Calculated properties

According to r2SCAN + SOC + Boltzmann transport with a constant mean free path, Hf1 Rh1 Sn1 (space group P-62c) (r2SCAN structure) (remark: the same calculation in r2SCAN missed its lab check; so anisotropic that a polycrystal's value can lie far from the mean) has an apparent carrier density from the size of the mean Hall coefficient at 295 K of 0.496 ×10²² cm⁻³.
At the r2SCAN + Boltzmann transport with a constant mean free path level, low-temperature Ni3Sn2 (r2SCAN structure, axes b < a < c) (remark: this method missed its lab check; the bands' parts of the mean Hall coefficient nearly cancel, so unequal scattering could change even its sign) shows an apparent carrier density from the size of the mean Hall coefficient at 295 K of 4.69 ×10²² cm⁻³ and a Hall mobility at 295 K per nm of mean free path of 0.925 cm²/(V s).
According to HSE06 + Boltzmann transport with a constant mean free path, Al3 Hf2 (space group Fdd2) (r2SCAN structure, axes c < a < b) (remark: the same calculation in r2SCAN missed its lab check) has an apparent carrier density from the size of the mean Hall coefficient at 295 K of 1.42 ×10²² cm⁻³ and a Hall mobility at 295 K per nm of mean free path of 2.32 cm²/(V s).
According to r2SCAN + SOC + Boltzmann transport with a constant mean free path, As6 Mg4 Rh7 (space group Im-3m) (r2SCAN structure) (remark: the same calculation in r2SCAN missed its lab check) has an apparent carrier density from the size of the mean Hall coefficient at 295 K of 1.28 ×10²² cm⁻³ and a Hall mobility at 295 K per nm of mean free path of 1.67 cm²/(V s).
According to r2SCAN + SOC + Boltzmann transport with a constant mean free path, Al7 Au3 Lu1 (space group R-3c) (r2SCAN structure) (remark: the same calculation in r2SCAN missed its lab check; so anisotropic that a polycrystal's value can lie far from the mean) has an apparent carrier density from the size of the mean Hall coefficient at 295 K of 0.707 ×10²² cm⁻³ and a Hall mobility at 295 K per nm of mean free path of 2.95 cm²/(V s).
According to PBEsol + Boltzmann transport with a constant mean free path, Hf1 I3 (space group P63/mcm) (r2SCAN structure) (remark: the same calculation in r2SCAN missed its lab check; without dispersion, so weakly bound layers or chains may lie too far apart; so anisotropic that a polycrystal's value can lie far from the mean) has an apparent carrier density from the size of the mean Hall coefficient at 295 K of 0.183 ×10²² cm⁻³ and a Hall mobility at 295 K per nm of mean free path of 6.40 cm²/(V s).
At the r2SCAN + Boltzmann transport with a constant mean free path level, YNiIn (space group P-62m) (r2SCAN structure) (remark: this method missed its lab check; so anisotropic that a polycrystal's value can lie far from the mean) shows an apparent carrier density from the size of the mean Hall coefficient at 295 K of 2.63 ×10²² cm⁻³ and a Hall mobility at 295 K per nm of mean free path of 1.72 cm²/(V s).
According to LAK + Boltzmann transport with a constant mean free path, C7 Re2 Sc5 (space group Cmmm) (r2SCAN structure, axes c < a < b) (remark: the same calculation in r2SCAN missed its lab check; so anisotropic that a polycrystal's value can lie far from the mean) has an apparent carrier density from the size of the mean Hall coefficient at 295 K of 1.20 ×10²² cm⁻³ and a Hall mobility at 295 K per nm of mean free path of 1.90 cm²/(V s).
According to r2SCAN + Boltzmann transport with a constant mean free path, Lu5 Ni1 Pb3 (space group P63/mcm) (r2SCAN structure) (remark: this method missed its lab check) has an apparent carrier density from the size of the mean Hall coefficient at 295 K of 1.46 ×10²² cm⁻³ and a Hall mobility at 295 K per nm of mean free path of 1.81 cm²/(V s).
At the HSE06 + Boltzmann transport with a constant mean free path level, Cu2 Ge2 La1 (space group I4/mmm) (r2SCAN structure) (remark: the same calculation in r2SCAN missed its lab check) shows an apparent carrier density from the size of the mean Hall coefficient at 295 K of 1.73 ×10²² cm⁻³ and a Hall mobility at 295 K per nm of mean free path of 2.30 cm²/(V s).
At the PBEsol + Boltzmann transport with a constant mean free path level, Ga2 Ni1 Sc1 (space group Cmcm) (r2SCAN structure, axes a < c < b) (remark: the same calculation in r2SCAN missed its lab check) shows an apparent carrier density from the size of the mean Hall coefficient at 295 K of 1.80 ×10²² cm⁻³ and a Hall mobility at 295 K per nm of mean free path of 2.22 cm²/(V s).
At the PBEsol + Boltzmann transport with a constant mean free path level, SrPtSb (space group P-6m2) (r2SCAN structure) (remark: the same calculation in r2SCAN missed its lab check; without dispersion, so weakly bound layers or chains may lie too far apart; so anisotropic that a polycrystal's value can lie far from the mean) shows an apparent carrier density from the size of the mean Hall coefficient at 295 K of 1.67 ×10²² cm⁻³ and a Hall mobility at 295 K per nm of mean free path of 2.27 cm²/(V s).